DFT results

r2SCAN run on AgCoS2 [R-3m, No. 166] finished: a = 3.349 Å, cell parameter along the c axis = 21.20 Å, calculated density = 5.586 g cm⁻³, mean nearest-neighbor separation = 2.283 Å, S–neighbour distance averaged over the 4 closest atoms = 2.283 Å
PBEsol run on RuPt [Pmmn, No. 59] finished: density of states N(E) averaged over approximately EF ± 0.2 eV = 0.975 states/eV per atom, mean Fermi speed = 4.468 10⁵ m/s, intraband plasma frequency ωp (isotropic average) = 6.980 eV, ρ × λ (directional average) = 6.069 10⁻¹⁶ Ω m²
PBEsol run on Ba2IrZnN [P4/mmm], +2% uniaxial strain along [110], other dimensions held (remark: without LO-TO splitting) finished: highest optical phonon frequency at Γ = 818 cm-1
rVV10 run on ordered In0.5Ga0.5S [R3m, No. 160], uniaxial strain ∥ [0001]: +0.5% finished: theoretical VBM–CBM gap = 0.6 eV